DFT results

Crystal	Case	Functional	Remark	Energetically favored charge state with the Fermi level at the top of the valence band of amorphous In3GaZn2O8 [e]	Equilibrium charge state at E_F = E_C in a-In3GaZn2O8 [e]
In_Hf near the a-HfO2/a-In3GaZn2O8 interface	5.6 Å deep in the a-HfO2 layer measured from interface 2, bonded to 6 O	hybrid DFT (HSE06)	one site in one model; shallow levels aren't counted	1	-1